Formula; Symmetry; Case; Functional; Average DOS within approximately ±0.2 eV of the Fermi level [states/eV per atom]; Mean carrier speed at the Fermi energy [10⁵ m/s]
MoB; P-6m2; on the lattice of MoC; revPBE; 0.786; 4.826